{"formula": "Cu2Ga2Te3Se", "sg": "C2", "xc": "r2SCAN+rVV10", "EFG Vzz (Cu) [×10²¹ V/m²]": 0.84, "η of the EFG at Cu": 0.79, "unsigned quadrupole coupling constant (QCC) of Cu [MHz]": 4.48, "highest Cu NQR frequency [MHz]": 2.46, "EFG Vzz (Ga) [×10²¹ V/m²]": 0.68, "η of the EFG at Ga": 0.88}
{"formula": "SrLaAu2", "sg": "P4/mmm", "xc": "r²SCAN", "real part of the dielectric constant at a wavelength of 633 nm": -9.8, "ε2 at 633 nm": 9.3}
{"formula": "Tb2Ti3Si4", "sg": "P41212, no. 92", "xc": "r²SCAN", "remark": "4f levels left out", "theoretical band gap Eg [eV]": 0.00}
{"formula": "LaYPd2As2", "sg": "P-3m1, no. 164", "xc": "r²SCAN", "shear modulus [GPa]": 42.5, "elastic modulus (E) [GPa]": 112, "transverse contraction ratio": 0.32, "density [g/cc]": 7.71, "inverse volume compressibility [GPa]": 101, "A^U": 0.49}
{"formula": "C10H13NO5", "sg": "P-1", "xc": "r2SCAN+rVV10", "me* at 25° from a [mₑ]": 4.1, "me* (24° from [01−1]) [mₑ]": 6.3, "me* (7° from [1−1−1]) [mₑ]": 14}
{"formula": "MgRu5Al6", "sg": "Immm", "xc": "r²SCAN", "reflectivity for light of wavelength 450 nm [%]": 45, "reflectivity for light of wavelength 550 nm [%]": 49, "reflectivity for light of wavelength 633 nm [%]": 54, "reflectivity for light of wavelength 650 nm [%]": 54}
{"formula": "Na3Pt10Si5", "sg": "R32, no. 155", "xc": "r²SCAN", "5d-projected local density of states at the Fermi level per eV per platinum atom": 0.33, "3p-projected local density of states at the Fermi level per eV per silicon atom": 0.36}
{"formula": "Ca2MgSbN", "sg": "P4/mmm, no. 123", "xc": "r²SCAN", "solar absorptance at zero transmittance [%]": 70, "light transmittance τv of a 10 nm layer [%]": 58, "width of the energy range where the principal components of Re ε differ in sign [eV]": 0.00, "average interband ε₂ between 800 and 2500 nm": 3.3}
{"formula": "AgCrO3F", "sg": "C2/m", "xc": "r²SCAN", "EFG Vzz (F) [×10²¹ V/m²]": 10.2, "η of the EFG at F": 0.07}
{"formula": "Sc4PbC2S", "sg": "P-6m2, no. 187", "xc": "r²SCAN", "Sc–C nearest-neighbor distance [angstrom]": 2.30, "Sc–S nearest-neighbor distance [angstrom]": 2.64, "Sc–Pb nearest-neighbor distance [angstrom]": 3.23}
{"formula": "Tl2BaPuBr8", "sg": "P2/m, no. 10", "xc": "r2SCAN+rVV10", "hole effective mass along the a axis [mₑ]": 1.8, "hole effective mass along [010] [mₑ]": 3.3, "effective hole mass along the ab-plane normal [mₑ]": 12}
{"formula": "YMgCuGa", "sg": "F-43m", "xc": "r²SCAN", "Mg–Cu nearest-neighbor distance [angstrom]": 2.91, "Y–Cu nearest-neighbor distance [angstrom]": 2.91, "Y–Ga nearest-neighbor distance [angstrom]": 2.91}
{"formula": "La2Th", "sg": "I4/mmm, no. 139", "xc": "r²SCAN", "theoretical band gap Eg [eV]": 0.00}
{"formula": "HgSnGeO5", "sg": "C2/c, no. 15", "xc": "r²SCAN", "electron density-of-states effective mass [mₑ]": 0.29, "CB effective density of states at 300 K [cm^-3]": 3.9e+18, "energy separation between the two lowest conduction bands [eV]": 2.78, "effective mass (holes) [mₑ]": 5.5, "hole DOS mass mdh [mₑ]": 12, "effective valence band density of states (300 K) [cm^-3]": 1e+21}
{"formula": "Rb2ReI4Br2", "sg": "C2/m, no. 12", "xc": "r2SCAN+rVV10", "average volume per atom [Å3/atom]": 36.8}
{"formula": "PtRhTe4", "sg": "P2/m, no. 10", "xc": "r2SCAN+rVV10", "width of the energy range where the principal components of Re ε differ in sign [eV]": 0.00, "average interband ε₂ between 800 and 2500 nm": 27}
{"formula": "Cs3SbO3", "sg": "P213", "xc": "r2SCAN+rVV10", "oxygen 2p occupation number per atom": 5.2, "barycentre of the filled part of the O 2p band referenced to the valence band edge Ev [eV]": -1.57}
{"formula": "Rb5NpS6", "sg": "C2/m, no. 12", "xc": "r2SCAN+rVV10", "VB1–VB2 splitting [eV]": 0.01}
{"formula": "RbGaH2", "sg": "Pnma, no. 62", "xc": "r²SCAN", "B/G": 1.52, "longitudinal elastic wave velocity (vl) [km s⁻¹]": 3.21, "transverse wave speed cT [km s⁻¹]": 1.90, "average acoustic velocity [km s⁻¹]": 2.10, "TD [K]": 232, "minimum lattice thermal conductivity κ_min [W/mK]": 0.53}
{"formula": "Sc7PS5", "sg": "Cmcm, no. 63", "xc": "HSE", "maximum absolute local magnetic moment on Sc (atomic-sphere integration) [Bohr magnetons]": 0.14}
{"formula": "C26H18Cl6N2O2", "sg": "P-1, no. 2", "xc": "r2SCAN+rVV10", "⟨q_Bader⟩(C) [e]": 0.17, "⟨q_Bader⟩(H) [e]": 0.09, "⟨q_Bader⟩(O) [e]": -1.14, "⟨q_Bader⟩(N) [e]": -1.27, "⟨q_Bader⟩(Cl) [e]": -0.19}
{"formula": "K2Se2O5", "sg": "P1, no. 1", "xc": "r²SCAN", "avg. Bader vol. (K) [Å3]": 21.0, "avg. Bader vol. (Se) [Å3]": 17.5, "avg. Bader vol. (O) [Å3]": 18.9}
{"formula": "MgHfPt2", "sg": "Cmcm, no. 63", "xc": "r²SCAN", "abs. cross section per particle volume (small sphere in water, 400–700 nm) [μm²/μm³]": 28, "abs. cross section per particle volume (small sphere in water, 700–1350 nm) [μm²/μm³]": 4.3}
{"formula": "NiAu2Sn4", "sg": "R-3m, no. 166", "xc": "r²SCAN", "lightness (L*)": 86, "color coordinate a*": -1, "CIE 1976 b* coordinate": -1, "C*ab": 1}
{"formula": "Sc2PtSi2", "sg": "C2/m, no. 12", "xc": "r²SCAN", "average volume per atom [Å3/atom]": 17.3}
{"formula": "LaYZn2In2", "sg": "P-3m1, no. 164", "xc": "r²SCAN", "avg. Bader vol. (La) [Å3]": 25.7, "avg. Bader vol. (Y) [Å3]": 17.0, "avg. Bader vol. (Zn) [Å3]": 21.6, "avg. Bader vol. (In) [Å3]": 30.0}
{"formula": "A15 Nb3Ga", "xc": "r²SCAN", "interband part of Im ε(ω) at a photon energy of 0.5 eV": 116, "interband part of Im ε(ω) at a photon energy of 0.75 eV": 53, "interband part of Im ε(ω) at a photon energy of 1 eV": 25, "interband part of Im ε(ω) at a photon energy of 1.25 eV": 29, "interband part of Im ε(ω) at a photon energy of 1.5 eV": 30, "interband part of Im ε(ω) at a photon energy of 2 eV": 30}
{"formula": "YRuGe2", "sg": "P21/m, no. 11", "xc": "r²SCAN", "elastic constant C44 [GPa]": 49.3, "elastic constant C55 [GPa]": 35.9, "elastic constant C66 [GPa]": 38.4, "elastic constant C15 [GPa]": -14.1, "elastic constant C25 [GPa]": 18.9, "elastic constant C35 [GPa]": -27.1}
{"formula": "Sr3CdBr8", "sg": "C222", "xc": "r2SCAN+rVV10", "E_hull [meV atom⁻¹]": 81, "cohesive energy (E_coh) [eV/atom]": 3.58, "density [g/cc]": 3.74}
{"formula": "PaHTeS", "sg": "R3m, no. 160", "xc": "r2SCAN+rVV10 shifted to the HSE06 gap", "theoretical absorption onset energy minus bandgap [eV]": 0.40, "photon energy at which the direct absorption coefficient reaches 10 μm⁻¹ [eV]": 2.19, "direct optical absorption coefficient α at λ = 589 nm [per μm]": 3.2, "maximum theoretical PV efficiency for a 0.5-micrometer-thick absorber (direct absorption only) [%]": 16.4}
{"formula": "CuMn3O8", "sg": "R-3m, no. 166", "xc": "r2SCAN+U", "density [g/cc]": 4.50}
{"formula": "Ti3Ta", "sg": "Pmm2, no. 25", "xc": "r²SCAN", "interband part of Im ε(ω) at a photon energy of 0.5 eV": 55, "interband part of Im ε(ω) at a photon energy of 0.75 eV": 45, "interband part of Im ε(ω) at a photon energy of 1 eV": 41, "interband part of Im ε(ω) at a photon energy of 1.25 eV": 30, "interband part of Im ε(ω) at a photon energy of 1.5 eV": 26, "interband part of Im ε(ω) at a photon energy of 2 eV": 26}